Computed values

silicon, Zn–Ge complex (Zn_{Si}–Ge_{Si}), charge -1, spin 1/2, about Cs symmetry, nucleus: Si with 4 Si at 2.36 Å, 3.81 Å from the atom with the most spin, mean of 2 alike
functional: DFT-HSE06
remark: sensitive to the k-mesh
atomic spin population (Voronoi partitioning): 0.034 electrons
s-projected spin magnetization within the atom's PAW sphere: 0.002 electrons
p-orbital spin population in the atom's PAW sphere: 0.014 electrons
integrated d spin density inside the atomic PAW sphere: 0.001 electrons

alpha-quartz SiO2 [P3221], Zn on Si's site, charge -1, spin 1/2, about C2 symmetry, nucleus: Si with 4 O at 1.60 to 1.61 Å, 4.1 Å from the atom with the most spin, mean of 2 alike
functional: PBEsol on HSE06 geometries
atomic spin population (Voronoi partitioning): 0.001 electrons

4H-silicon carbide, F–C complex (F_{i}–C_{i}), 4H polytype, charge -2, spin 1/2, about Cs symmetry, nucleus: F with 4 Si at 1.91 to 2.05 Å, part of the defect, 2.39 Å from the atom with the most spin
functional: PBEsol on HSE06 geometries
atomic spin population (Voronoi partitioning): 0.004 electrons

sinoite (disilicon dinitride oxide), H–O complex (H_{i}–O_{N}), charge -1, spin 1/2, about C1 symmetry, nucleus: Si with 1 O at 1.63 Å and 3 N at 1.73 Å, 4.99 Å from the atom with the most spin
functional: DFT-HSE06
remark: this charge is never the stable one
atomic spin population (Voronoi partitioning): 0.009 electrons
s-projected spin magnetization within the atom's PAW sphere: 0.003 electrons
p-orbital spin population in the atom's PAW sphere: 0.003 electrons
integrated d spin density inside the atomic PAW sphere: 0.001 electrons